Relaxed structures from a DFT study of B on Ga's site at the Ga core of the 90° Shockley partial in GaAs (F-43m)

They can include metastable forms and reference structures, such as a clean host or a free molecule. Learned potentials proposed many of the starting structures, and made any amorphous part.

The defect in the dipole's cell (As288BGa287), relaxed in r2SCAN:
576
Lattice="19.6274 -19.6999 0.0151 21.968 19.6999 -0.0305 0 0 16.0337" pbc="T T T"
As 15.679 -13.535 0.029
As 22.627 -13.532 0.025
Ga 17.996 -12.715 0.027
Ga 24.898 -12.662 0.006
As 10.975 -10.256 0.031
As 17.965 -10.252 0.015
As 24.877 -10.225 0.001
Ga 27.189 -9.453 0.002
Ga 13.307 -9.425 0.009
Ga 20.282 -9.435 0.008
As 20.318 -6.975 0
Ga 15.695 -6.161 0.002
Ga 29.509 -6.196 -0.002
Ga 8.614 -6.093 0.029
As 36.232 -3.783 -0.007
As 8.544 -3.615 0.039
Ga 3.827 -2.865 0.046
As 38.254 -0.434 0.001
Ga 14.378 0.655 0.004
As 35.455 2.819 0.024
As 7.611 2.906 0.001
As 14.213 3.03 -0.007
Ga 30.605 3.602 0.041
Ga 37.763 3.702 0.018
Ga 16.586 3.75 -0.006
As 30.602 6.096 0.014
As 16.678 6.183 -0.014
As 23.581 6.168 -0.012
Ga 32.939 6.949 0.006
Ga 18.99 6.992 -0.013
Ga 25.919 6.979 -0.007
As 19.009 9.438 -0.003
As 25.953 9.444 -0.001
Ga 14.43 10.221 0.005
Ga 21.316 10.262 -0.004
Ga 28.282 10.269 0.01
As 14.406 12.652 0.039
As 21.283 12.715 0.004
As 28.263 12.744 0.004
Ga 16.691 13.481 -0.011
Ga 23.588 13.541 0.004
As 23.492 15.996 0.01
Ga 18.857 16.802 0.002
As 20.475 -16.819 0.057
Ga 22.765 -15.986 0.06
As 3.51 -0.409 0.134
Ga 1.173 0.425 0.091
Ga 8.014 0.454 0.097
Ga 31.886 -3.013 0.154
As 32.451 -0.625 0.626
As 34.696 -0.609 1.788
As 12.224 -3.597 1.899
As 28.758 -0.47 1.884
Ga 24.323 0.426 1.914
Ga 10.957 0.756 1.898
As 16.991 -16.822 2.045
Ga 19.291 -15.989 2.045
As 19.168 -13.535 2.029
As 26.036 -13.485 1.997
Ga 14.465 -12.756 2.032
Ga 21.468 -12.712 2.023
As 14.459 -10.268 2.021
As 21.433 -10.257 2.01
As 28.314 -10.294 2.009
Ga 30.609 -9.508 1.993
Ga 9.811 -9.402 2.038
Ga 16.793 -9.445 2.021
Ga 23.732 -9.427 2.006
As 30.602 -7.087 1.989
As 16.834 -6.972 2.019
As 23.763 -6.977 1.995
As 9.819 -6.905 2.031
Ga 19.171 -6.159 2.005
Ga 26.072 -6.172 1.985
Ga 12.166 -6.088 1.967
As 19.297 -3.696 2.003
As 26.162 -3.718 1.971
Ga 35.104 -3.024 2.011
Ga 14.642 -2.874 1.968
Ga 21.637 -2.859 1.983
Ga 28.47 -2.926 1.973
As 15.075 -0.422 2.026
As 21.96 -0.41 1.969
Ga 17.442 0.429 1.986
Ga 39.277 0.42 2.028
As 17.678 2.878 1.986
As 24.63 2.872 1.969
Ga 34.155 3.555 2.016
Ga 20.008 3.71 1.982
Ga 27.016 3.658 1.976
Ga 6.556 3.789 2.029
As 27.087 6.133 1.99
As 34.097 6.065 2.006
As 13.246 6.212 1.99
As 20.115 6.163 1.993
Ga 29.438 6.937 2.025
Ga 8.707 6.968 1.998
Ga 15.557 6.982 2.001
Ga 22.436 6.991 1.994
As 15.566 9.413 2.009
As 22.471 9.448 2.002
As 29.458 9.428 2.013
Ga 17.859 10.248 2.005
Ga 24.791 10.273 2.003
As 17.821 12.693 2.011
As 24.77 12.736 2.009
Ga 20.111 13.525 2.007
Ga 27.089 13.575 2.014
As 20.004 15.976 2.01
Ga 22.285 16.815 2.008
As 21.976 19.272 2.023
Ga 32.89 -6.306 2.086
As 5.047 -3.658 2.053
Ga 7.363 -2.771 2.084
Ga 4.692 0.441 2.111
As 31.702 2.761 2.097
As 4.305 2.888 2.058
Ga 13.124 3.794 2.062
As 32.855 -3.885 2.179
As 7.097 -0.301 2.232
As 10.749 3.164 2.182
Ga 31.027 0.368 2.325
As 11.754 -0.411 3.854
As 25.343 -0.426 3.95
Ga 27.66 0.38 3.884
As 20.449 -16.828 4.047
Ga 22.733 -15.991 4.047
As 15.669 -13.551 4.034
As 22.612 -13.542 4.027
Ga 17.989 -12.728 4.03
Ga 24.896 -12.711 4.019
As 10.976 -10.269 4.037
As 17.963 -10.265 4.021
As 24.856 -10.269 4.008
Ga 27.153 -9.477 3.994
Ga 13.299 -9.406 4.021
Ga 20.279 -9.444 4.013
As 20.318 -6.985 4.004
As 27.151 -7.048 3.99
As 13.319 -6.911 4.003
Ga 29.46 -6.331 3.989
Ga 22.631 -6.154 3.995
Ga 15.671 -6.123 4.018
Ga 8.664 -6.027 4.046
As 29.451 -3.921 3.963
As 22.747 -3.699 3.983
As 15.767 -3.645 4.02
Ga 3.788 -2.872 4.042
Ga 18.15 -2.857 3.999
Ga 25.065 -2.878 3.97
Ga 11.138 -2.83 3.959
As 3.46 -0.417 4.043
As 18.463 -0.406 4.031
As 38.074 -0.435 3.967
Ga 1.127 0.415 4.036
Ga 20.837 0.427 3.985
Ga 35.675 0.392 3.985
As 28.147 2.816 4.002
As 35.411 2.846 4.015
As 14.278 2.899 3.991
As 21.132 2.876 3.983
As 7.819 3.13 4.017
Ga 16.587 3.712 4
Ga 23.481 3.701 3.978
Ga 37.747 3.685 4.007
B 9.791 3.894 4.006
As 9.82 6.007 3.971
As 16.674 6.156 4.003
As 23.59 6.162 3.991
Ga 32.938 6.932 4.018
Ga 12.08 6.955 3.998
Ga 18.98 6.982 4
Ga 25.929 6.98 3.993
As 12.096 9.389 3.992
As 19.004 9.431 4.007
As 25.967 9.452 4.002
Ga 14.411 10.172 4.021
Ga 21.308 10.26 4.006
Ga 28.299 10.289 4.013
As 21.27 12.713 4.012
As 28.302 12.778 4.013
Ga 16.666 13.493 4.022
Ga 23.573 13.536 4.009
As 23.462 15.99 4.012
Ga 18.831 16.812 4.007
As 36.205 -3.757 4.056
As 8.679 -3.512 4.057
Ga 14.041 0.462 4.06
Ga 30.571 3.609 4.095
As 30.59 6.097 4.054
As 14.403 12.6 4.054
Ga 31.672 -3.049 4.169
Ga 8.113 0.681 4.311
As 31.143 -0.645 4.588
Ga 10.291 0.683 5.438
As 28.87 -0.641 5.736
As 10.785 3.094 5.707
As 16.956 -16.832 6.049
Ga 19.265 -16.007 6.045
As 19.153 -13.549 6.038
As 26.028 -13.495 6.038
Ga 14.5 -12.718 6.041
Ga 21.455 -12.726 6.031
As 21.42 -10.27 6.021
As 28.307 -10.294 5.979
As 14.478 -10.244 6.022
Ga 30.599 -9.489 6.009
Ga 9.815 -9.41 6.044
Ga 16.806 -9.432 6.022
Ga 23.718 -9.443 6.009
As 30.59 -7.069 6.013
As 16.846 -6.967 6.008
As 23.742 -6.995 6.002
As 9.823 -6.912 6.046
Ga 19.178 -6.155 6.005
Ga 26.048 -6.206 5.994
Ga 12.167 -6.075 6.029
As 26.107 -3.761 5.981
As 5.007 -3.691 6.035
As 19.304 -3.696 5.992
As 12.225 -3.58 6.035
Ga 28.41 -3.039 5.951
Ga 21.643 -2.862 5.989
Ga 35.034 -2.902 6.047
Ga 7.301 -2.785 6.035
Ga 14.631 -2.792 6.048
As 21.957 -0.414 5.98
As 34.717 -0.45 6.031
Ga 24.291 0.43 5.969
Ga 39.218 0.406 6.003
As 4.28 2.884 6.012
As 17.684 2.869 6
As 24.611 2.876 5.989
Ga 20.01 3.699 5.992
Ga 26.982 3.685 5.984
Ga 6.546 3.776 6.01
Ga 13.131 3.766 5.952
As 34.148 6.14 6.024
As 13.253 6.194 5.987
As 20.118 6.156 5.999
As 27.076 6.15 6.004
Ga 8.7 6.966 5.954
Ga 15.554 6.985 6.011
Ga 22.437 6.981 5.997
Ga 29.425 6.959 6.042
As 15.567 9.418 6.026
As 22.468 9.438 6.005
As 29.454 9.442 6.025
Ga 17.859 10.254 6.01
Ga 24.787 10.258 6.006
As 17.82 12.698 6.023
As 24.755 12.719 6.009
Ga 20.106 13.543 6.012
Ga 27.069 13.55 6.011
As 19.997 15.996 6.017
Ga 22.28 16.828 6.013
As 21.97 19.286 6.007
Ga 32.885 -6.284 6.06
As 32.833 -3.867 6.118
As 6.772 -0.36 6.09
Ga 4.48 0.423 6.075
Ga 17.316 0.427 6.052
As 31.886 2.837 6.098
Ga 34.227 3.669 6.057
As 14.922 -0.338 6.178
Ga 32.386 0.425 6.351
As 10.179 -0.348 7.689
Ga 10.808 -2.756 7.924
As 25.488 -0.425 7.912
Ga 27.897 0.395 7.86
Ga 9.845 3.815 7.884
As 20.451 -16.828 8.043
Ga 22.741 -15.997 8.03
As 15.673 -13.546 8.049
As 22.612 -13.544 8.035
Ga 17.989 -12.722 8.044
Ga 24.883 -12.68 8.029
As 17.962 -10.258 8.03
As 24.858 -10.246 8.015
Ga 27.164 -9.471 7.985
Ga 13.308 -9.428 8.032
Ga 20.278 -9.438 8.025
As 20.315 -6.978 8.015
As 27.166 -7.034 7.995
As 13.349 -6.948 8.009
Ga 29.462 -6.25 8.011
Ga 22.632 -6.151 8.008
Ga 8.593 -6.11 8.046
Ga 15.696 -6.147 8.016
As 29.477 -3.827 7.988
As 15.825 -3.687 8.002
As 22.753 -3.691 7.997
As 36.187 -3.729 8.048
As 8.504 -3.643 8.047
Ga 18.185 -2.869 8.003
Ga 25.078 -2.866 7.989
As 18.532 -0.424 7.986
As 38.171 -0.427 8.036
Ga 20.855 0.427 7.977
As 28.184 2.843 7.964
As 35.432 2.805 8.045
As 7.621 2.899 8.02
As 21.135 2.875 7.997
As 14.299 3.012 7.965
Ga 23.476 3.706 7.996
Ga 37.735 3.687 8.036
Ga 16.596 3.767 7.983
As 30.6 6.095 8.041
As 9.831 6.235 7.974
As 16.703 6.196 8.01
As 23.582 6.162 8.005
Ga 32.943 6.936 8.037
Ga 12.128 7.011 7.988
Ga 19 7.007 8.004
Ga 25.918 6.972 8.012
As 12.129 9.432 7.992
As 25.948 9.436 8.016
As 19.017 9.451 8.011
Ga 14.425 10.238 8.029
Ga 21.318 10.273 8.008
Ga 28.275 10.258 8.031
As 21.279 12.725 8.012
As 28.249 12.728 8.022
Ga 16.664 13.53 8.02
Ga 23.582 13.546 8.013
As 23.478 16 8.012
Ga 18.824 16.82 8.022
As 10.978 -10.265 8.052
Ga 31.74 -3 8.117
Ga 3.81 -2.863 8.05
As 3.474 -0.41 8.119
Ga 35.804 0.327 8.111
Ga 1.127 0.414 8.063
Ga 7.888 0.425 8.103
Ga 30.598 3.602 8.077
As 14.392 12.668 8.064
Ga 13.865 0.627 8.264
As 32.225 -0.689 8.442
Ga 11.639 0.642 9.346
As 12.231 -3.552 9.881
As 28.743 -0.483 9.945
Ga 24.338 0.42 9.931
As 10.955 2.964 9.884
As 19.167 -13.539 10.045
As 26.038 -13.495 10.017
Ga 21.465 -12.718 10.038
As 14.462 -10.269 10.042
As 21.432 -10.262 10.027
As 28.302 -10.239 10
Ga 30.614 -9.481 10.007
Ga 16.795 -9.445 10.037
Ga 23.729 -9.429 10.022
As 30.608 -7.063 10.005
As 16.838 -6.975 10.029
As 23.755 -6.98 10.014
As 9.825 -6.895 10.042
Ga 19.173 -6.159 10.022
Ga 26.063 -6.181 10
Ga 12.169 -6.047 9.973
As 19.303 -3.696 10.015
As 26.149 -3.728 9.997
Ga 21.643 -2.857 10.002
Ga 28.455 -2.937 9.992
Ga 14.672 -2.812 9.98
As 15.219 -0.401 10.018
As 21.978 -0.41 9.973
Ga 17.502 0.427 10.008
Ga 39.306 0.414 10.029
As 4.236 2.875 10.036
As 17.689 2.882 9.987
As 24.632 2.87 9.992
Ga 20.004 3.712 9.996
Ga 27.017 3.658 9.998
Ga 6.478 3.768 9.993
Ga 13.193 3.85 9.959
As 34.104 6.05 10.035
As 27.089 6.133 10.009
As 20.123 6.164 10.006
As 13.269 6.26 10.006
Ga 8.687 7.04 9.968
Ga 15.572 7.014 10.011
Ga 22.438 6.993 10.008
As 15.58 9.442 10.026
As 22.471 9.45 10.014
As 29.462 9.427 10.034
Ga 17.869 10.271 10.015
Ga 24.788 10.273 10.018
As 17.827 12.713 10.018
As 24.762 12.734 10.021
Ga 20.116 13.54 10.017
Ga 27.078 13.569 10.029
As 20.01 15.986 10.015
Ga 22.289 16.82 10.016
As 22.006 19.278 10.033
As 16.988 -16.827 10.058
Ga 19.287 -15.995 10.051
Ga 14.464 -12.759 10.055
Ga 9.815 -9.396 10.055
Ga 32.884 -6.221 10.097
As 32.854 -3.8 10.142
As 5.029 -3.668 10.061
Ga 7.343 -2.791 10.097
Ga 35.092 -2.826 10.061
As 34.642 -0.44 10.1
Ga 4.655 0.431 10.115
As 31.725 2.729 10.107
Ga 34.182 3.529 10.064
Ga 29.443 6.933 10.052
As 7.039 -0.337 10.248
Ga 31.056 0.323 10.276
As 11.76 -0.338 11.674
Ga 11.177 -2.739 11.943
Ga 27.645 0.386 11.914
Ga 35.965 0.381 11.928
As 14.276 2.891 11.944
Ga 9.834 3.844 11.932
As 22.615 -13.542 12.045
Ga 18.002 -12.718 12.048
Ga 24.898 -12.707 12.03
As 17.972 -10.258 12.038
As 24.86 -10.265 12.024
Ga 27.153 -9.46 12.009
Ga 13.296 -9.393 12.034
Ga 20.287 -9.44 12.032
As 20.322 -6.982 12.024
As 27.156 -7.034 12.009
As 13.316 -6.893 12.011
Ga 29.467 -6.313 12.005
Ga 22.635 -6.15 12.018
Ga 15.677 -6.13 12.027
As 29.47 -3.906 11.982
As 15.781 -3.662 12.017
As 22.751 -3.696 12.008
As 36.242 -3.735 12.03
Ga 18.164 -2.861 12.016
Ga 25.072 -2.883 12.002
As 18.558 -0.417 12.025
As 25.337 -0.43 11.982
Ga 14.06 0.432 11.97
Ga 20.894 0.43 12.003
As 28.152 2.816 12.022
As 21.131 2.883 12.003
As 7.571 3.003 12.019
Ga 16.575 3.709 11.99
Ga 23.479 3.707 11.996
Ga 37.768 3.701 12.033
As 16.679 6.157 12.009
As 23.592 6.168 12.007
As 9.84 6.263 11.957
Ga 32.943 6.933 12.033
Ga 12.132 7.047 12.002
Ga 18.982 6.983 12.007
Ga 25.93 6.986 12.009
As 19.009 9.432 12.013
As 12.131 9.465 12.012
As 25.968 9.459 12.017
Ga 14.437 10.237 12.031
Ga 21.311 10.263 12.018
Ga 28.301 10.298 12.028
As 21.275 12.715 12.022
As 28.306 12.787 12.026
Ga 16.69 13.527 12.028
Ga 23.577 13.539 12.024
As 23.469 15.993 12.025
Ga 18.876 16.82 12.032
As 20.443 -16.826 12.064
Ga 22.725 -15.992 12.059
As 15.689 -13.538 12.054
As 10.977 -10.264 12.054
Ga 8.671 -6.008 12.053
As 8.702 -3.494 12.059
Ga 3.797 -2.873 12.059
As 3.494 -0.414 12.088
As 38.291 -0.426 12.069
Ga 1.161 0.42 12.059
As 35.467 2.83 12.06
Ga 30.595 3.571 12.104
As 30.601 6.075 12.076
As 14.42 12.661 12.057
Ga 31.699 -3.033 12.162
Ga 8.06 0.617 12.334
As 31.229 -0.63 12.639
Ga 10.327 0.706 13.33
As 28.912 -0.607 13.748
Ga 13.188 3.76 13.919
As 26.04 -13.486 14.048
As 21.433 -10.262 14.04
As 14.48 -10.235 14.035
As 28.309 -10.242 14.013
Ga 30.612 -9.463 14.034
Ga 16.81 -9.431 14.039
Ga 23.731 -9.431 14.027
As 16.847 -6.968 14.025
As 23.756 -6.984 14.023
As 30.61 -7.039 14.032
Ga 19.18 -6.157 14.025
Ga 26.067 -6.198 14.022
Ga 12.165 -6.052 14.037
As 26.144 -3.752 14.011
As 19.307 -3.698 14.014
As 12.215 -3.549 14.043
Ga 28.449 -3 13.966
Ga 21.645 -2.861 14.012
Ga 35.105 -2.914 14.027
As 34.891 -0.452 13.951
As 15.063 -0.415 14.019
As 21.963 -0.413 14.017
Ga 17.441 0.434 14.017
Ga 24.286 0.437 13.995
As 17.663 2.882 14.016
As 24.612 2.882 14.006
As 10.907 3.001 13.964
Ga 20 3.707 14.011
Ga 26.983 3.695 13.995
Ga 6.49 3.78 14.039
As 34.155 6.149 14.042
As 13.254 6.192 13.992
As 20.115 6.161 14.014
As 27.077 6.159 14.019
Ga 8.696 7.029 13.975
Ga 15.553 6.989 14.007
Ga 22.437 6.985 14.013
Ga 29.429 6.96 14.049
As 15.573 9.423 14.032
As 22.468 9.441 14.022
As 29.456 9.446 14.038
Ga 17.869 10.245 14.019
Ga 24.787 10.262 14.023
As 17.84 12.685 14.021
As 24.758 12.722 14.027
Ga 20.125 13.532 14.033
Ga 27.074 13.552 14.026
As 20.028 15.981 14.036
Ga 22.309 16.824 14.041
As 16.993 -16.822 14.079
Ga 19.295 -15.993 14.08
As 19.168 -13.537 14.058
Ga 14.506 -12.709 14.051
Ga 21.469 -12.718 14.052
Ga 9.815 -9.399 14.056
As 9.825 -6.898 14.056
Ga 32.908 -6.259 14.077
As 32.882 -3.831 14.124
As 5.017 -3.691 14.056
Ga 14.638 -2.866 14.051
Ga 7.327 -2.82 14.051
Ga 4.524 0.43 14.131
Ga 39.379 0.43 14.052
As 31.931 2.804 14.127
As 4.242 2.885 14.057
Ga 34.264 3.681 14.054
As 22.077 19.288 14.066
As 6.832 -0.399 14.18
Ga 32.627 0.414 14.353
As 10.487 -0.259 15.787
Ga 27.881 0.407 15.849
As 25.479 -0.419 15.931
As 27.207 -7.002 16.028
As 13.344 -6.944 16.019
Ga 22.636 -6.149 16.026
As 15.825 -3.697 16.026
As 22.758 -3.69 16.016
As 29.568 -3.743 16.012
Ga 18.187 -2.875 16.022
Ga 25.082 -2.86 16
Ga 10.865 -2.735 16.001
As 18.521 -0.426 16.019
Ga 20.851 0.431 16.009
Ga 35.94 0.372 15.957
As 28.185 2.85 15.973
As 21.129 2.879 16.013
Ga 23.474 3.712 16.009
Ga 9.815 3.842 16.007
As 9.829 6.252 15.987
Ga 12.133 6.997 15.999
As 12.134 9.42 16.009
